First-principles data

We ran LAK on r2SCAN geometries on an O vacancy (charge +1; the missing O was bonded to 1 In and 2 Ga; nearest metals Ga at 1.9 Å, Ga at 2.0 Å, In at 2.5 Å, In at 2.9 Å and Ga at 3.2 Å) in amorphous In-Ga-O with In:Ga = 1:1 (remark: not checked against measurements; a learned potential made the glass; it may ionize in a larger cell; this form is never the stable one in HSE06) and found that its standard deviation of the full EPR spectrum due to In, Ga and H hyperfine splittings is 58.8 mT, its square root of the second central moment of the full EPR spectrum due to In, Ga and H hyperfine interactions without the nucleus contributing most is 22.4 mT and its unpaired-spin participation ratio relative to the cell size (about 180 atoms) is 0.048.

We ran r²SCAN on an O atom (bonded to 1 Ga and 2 Zn; 3.61 Å from the defect) at interstitial H (charge +1; as a hydroxyl; nearest metals Zn at 2.4 Å, Zn at 2.5 Å, Ga at 2.6 Å, Zn at 2.7 Å and In at 2.7 Å) in amorphous In-Ga-Zn oxide (In:Ga:Zn = 1:3:2) (remark: such values missed their lab check; a learned potential made the glass) and found that its ¹⁷O quadrupole coupling constant (C_Q) is 5.49 MHz and its EFG tensor asymmetry is 0.72.

We ran B2GP-PLYP-D3(BJ)//ωB97X-D3(BJ) on the gas-phase dissociation SiHClI → SiClI + H (remark: not checked against measurements) and found that its bond dissociation energy D_0 is 2.04 eV.

When H loss from SiHBr* to give SiBr* and H* on the Si-terminated (210) facet of TiSi (axis convention b < c < a) is calculated with RPBE//rev-vdW-DF2, the forward activation barrier from the adsorbed reactant is 0.45 eV.

When the etch step CH3F(g) → CH3 (on 1 O) + F (on 2 Zn) (CH3F breaking its C-F bond) on bare (10-10)-oriented wurtzite ZnO surface (cell area 1.34 nm²) is calculated with transition-state theory on RPBE//r2SCAN+rVV10 (remark: not checked against measurements), the log₁₀[r(1 Torr, 25 °C)/s⁻¹] for reaction from the gas phase (r per free site) is -26.1, the log₁₀[r(1 Torr, 250 °C)/s⁻¹] for reaction from the gas phase (r per free site) is -13.8 and the log₁₀[r(1 Torr, 600 °C)/s⁻¹] for reaction from the gas phase (r per free site) is -6.9.

When gaseous BCl2(OMe) (name: dichloro(methoxy)borane) is calculated with binary-encounter-Bethe (BEB) theory on Hartree-Fock orbitals with an ωB97M-V threshold (remark: not checked against measurements), the total electron impact ionisation cross-section at 100 eV is 11.2 Å², the total electron impact ionisation cross-section at 200 eV is 8.98 Å², the total electron impact ionisation cross-section at 500 eV is 5.30 Å² and the total electron impact ionisation cross-section at 1000 eV is 3.22 Å².

We ran HSE06-D3//r2SCAN+rVV10 on Si2Cl6 adsorbed on fluorinated α-Al2O3(0001), with 15.3 bridging F per nm² (coverage 0.73 per nm², intact) (remark: not checked against measurements) and found that its ΔE_ads (negative means binding) is -0.60 eV.

We ran transition-state theory on r2SCAN+rVV10 on the reaction [C8H17S]* + Ru(tmm)(CO)3 → [C8H17S]Ru(tmm)(CO)2* + CO (Ru(tmm)(CO)3 = tricarbonyl(trimethylenemethane)ruthenium) at a full inhibitor layer of 1-octanethiol (bound by OctSH → C8H17S* + ½ H2; 6.1 per nm²), less one molecule per cell, on clean (111) surface of copper (1.48 nm² periodic slab, gas held at 10 Pa) (remark: not checked against measurements; a structure isn't fully relaxed; from a constrained structure, not a true saddle; other bonds change too; with estimated vibrations) and found that its Arrhenius activation energy at 250 °C, relative to the adsorbed state is 3.16 eV, its log10(ν / s⁻¹) of the reaction out of the adsorbed state at 250 °C is 13.0, its decadic logarithm of the rate coefficient in s⁻¹ for reaction out of the adsorbed state at 250 °C is -17.4 and its log10 of the reaction probability at 250 °C is -30.4.